Computed values

Within ωB97M-V//ωB97X-D3(BJ), gaseous Fe(O2CH) (name: (formato)iron) (remark: a ground state's spin is unsure) is found to have a spin degeneracy of the electronic ground state of 6.

Within ωB97M-V//PBE0-D3(BJ), gaseous RhCp(CO)(thf) (thf: tetrahydrofuran) is found to have a ground-spin-state multiplicity of 1.

Within ωB97M-V//ωB97X-D3(BJ), gaseous ClO3⁻ (anion of: chlorine trioxide) is found to have a spin degeneracy of the electronic ground state of 1.

Within ωB97M-V//ωB97X-D3(BJ), gaseous RuO2 (name: ruthenium dioxide) is found to have a spin degeneracy of the electronic ground state of 1.

Within ωB97M-V//ωB97X-D3(BJ), gaseous Co(tmeda) (name: (tetramethylethylenediamine)cobalt) (remark: a ground state's spin is unsure) is found to have a spin degeneracy of the electronic ground state of 4.

Within ωB97M-V//ωB97X-D3(BJ), gaseous Rh(OAc)3⁺ (cation of: tris(acetato)rhodium) is found to have a spin degeneracy of the electronic ground state of 2.

gaseous V(CF3)4 was studied in ωB97M-V//PBE0-D3(BJ), where its ground-spin-state multiplicity equals 2.

gaseous MoBr2(CO)2 (name: dibromodicarbonylmolybdenum) was studied in ωB97M-V//ωB97X-D3(BJ), where its spin degeneracy of the electronic ground state equals 3.